Simulation summary

compound; space group; case; method; remark; result
elemental silicon; Fd-3m, No. 227; ordered alloy with Ti substituting for 1 of 16 Si atoms, cell formula Si₁₅Ti, SG F-43m, charge 0, shear plane (111), shear direction [11-2], other σij = 0; RPBE; -; "Cauchy shear stress at 1.4% shear strain 0.52 GPa; Cauchy shear stress at 3.5% shear strain 1.29 GPa; Cauchy shear stress at 7% shear strain 2.50 GPa; Cauchy shear stress at 10.5% shear strain 3.56 GPa; Cauchy shear stress at 14% shear strain 4.45 GPa; Cauchy shear stress at 17.5% shear strain 5.05 GPa"
aluminium nitride; P6₃mc, No. 186; wurtzite, (10-11)[-12-10] shear, all other stress components relaxed; r2SCAN; -; "Cauchy shear stress at 21% shear strain 22.0 GPa; Cauchy shear stress at 24.5% shear strain 23.2 GPa; Cauchy shear stress at 26.2% shear strain 23.2 GPa; Cauchy shear stress at 28% shear strain 21.9 GPa"
indium monophosphide; F-43m, No. 216; pure shear stress on the (001) plane in the [100] direction; PBEsol; -; "Cauchy shear stress at 21% shear strain 8.39 GPa; Cauchy shear stress at 24.5% shear strain 9.17 GPa; Cauchy shear stress at 28% shear strain 9.42 GPa; Cauchy shear stress at 31.5% shear strain 9.40 GPa; Cauchy shear stress at 35% shear strain 8.28 GPa"
hafnium(III) nitride; Fm-3m, No. 225; pure shear stress on the (001) plane in the [110] direction; PBEsol; -; "Cauchy shear stress at 21% shear strain 26.7 GPa; Cauchy shear stress at 24.5% shear strain 29.5 GPa; Cauchy shear stress at 28% shear strain 31.0 GPa; Cauchy shear stress at 29.8% shear strain 31.1 GPa; Cauchy shear stress at 31.5% shear strain 31.0 GPa; Cauchy shear stress at 33.2% shear strain 30.3 GPa"
GaAs; F-43m; ordered alloy with Zn on 1 of 8 Ga sites, neutral Ga7ZnAs8 cell of symmetry F-43m, in shear on (111) along [11-2], other stresses relaxed; RPBE; -; "Cauchy shear stress at 1.4% shear strain 0.34 GPa; Cauchy shear stress at 3.5% shear strain 0.83 GPa; Cauchy shear stress at 7% shear strain 1.63 GPa; Cauchy shear stress at 10.5% shear strain 2.39 GPa; Cauchy shear stress at 14% shear strain 3.06 GPa; Cauchy shear stress at 17.5% shear strain 3.63 GPa"
gallium mononitride; P6₃mc, No. 186; ordered alloy with Cd substituting for 1 of 8 Ga atoms, wurtzite-type, uncharged Ga₇CdN₈ cell in space group P3m1, under pure shear stress along [-12-10] on (10-10), remaining stresses relaxed; RPBE; -; "Cauchy shear stress at 21% shear strain 13.2 GPa; Cauchy shear stress at 24.5% shear strain 14.2 GPa; Cauchy shear stress at 25.8% shear strain 14.3 GPa; Cauchy shear stress at 28% shear strain 14.1 GPa"
cobalt disilicide; Fm-3m, No. 225; fluorite-type structure, under a constant hydrostatic pressure of 4 GPa, in shear on (001) along [110], other stresses relaxed, stress and strain counted from the hydrostatic state; r2SCAN; past the first instability in r2SCAN; Cauchy shear stress at 14% shear strain 11.8 GPa
carbon; Fd-3m, No. 227; pure shear stress on the (110) plane in the [1-10] direction; RPBE; -; "Cauchy shear stress at 1.4% shear strain 6.40 GPa; Cauchy shear stress at 3.5% shear strain 16.0 GPa; Cauchy shear stress at 7% shear strain 31.8 GPa; Cauchy shear stress at 10.5% shear strain 47.2 GPa; Cauchy shear stress at 14% shear strain 62.1 GPa; Cauchy shear stress at 17.5% shear strain 76.4 GPa"
germanium; Fd-3m, No. 227; ordered alloy with Si substituting for 1 of 8 Ge atoms, cell formula Ge₇Si, SG P-43m, charge 0, shear plane (111), shear direction [11-2], other σij = 0; r2SCAN; -; "Cauchy shear stress at 1.4% shear strain 0.69 GPa; Cauchy shear stress at 3.5% shear strain 1.65 GPa; Cauchy shear stress at 7% shear strain 3.08 GPa; Cauchy shear stress at 10.5% shear strain 4.30 GPa; Cauchy shear stress at 14% shear strain 5.15 GPa; Cauchy shear stress at 17.5% shear strain 5.79 GPa"
ruthenium monoaluminide; Pm-3m, No. 221; relaxed (110)[001] shear, constant hydrostatic P = 4 GPa, stress and strain measured from the pressurized state; RPBE; -; "Cauchy shear stress at 1.4% shear strain 1.78 GPa; Cauchy shear stress at 3.5% shear strain 4.42 GPa; Cauchy shear stress at 7% shear strain 8.54 GPa; Cauchy shear stress at 10.5% shear strain 12.1 GPa; Cauchy shear stress at 14% shear strain 14.8 GPa; Cauchy shear stress at 17.5% shear strain 16.6 GPa"
moly disilicide; I4/mmm, No. 139; C11b phase, pure shear stress on the (011) plane in the [100] direction; r2SCAN; -; "Cauchy shear stress at 1.4% shear strain 2.87 GPa; Cauchy shear stress at 3.5% shear strain 7.13 GPa; Cauchy shear stress at 7% shear strain 13.9 GPa; Cauchy shear stress at 10.5% shear strain 20.1 GPa; Cauchy shear stress at 14% shear strain 25.2 GPa"
LiNbO3; R3c; LiNbO3-type structure, in shear on (11-20) along [1-100], other stresses relaxed; PBEsol; -; "Cauchy shear stress at 1.4% shear strain 0.95 GPa; Cauchy shear stress at 3.5% shear strain 2.38 GPa; Cauchy shear stress at 7% shear strain 4.70 GPa; Cauchy shear stress at 10.5% shear strain 6.78 GPa; Cauchy shear stress at 14% shear strain 8.31 GPa; Cauchy shear stress at 17.5% shear strain 9.00 GPa"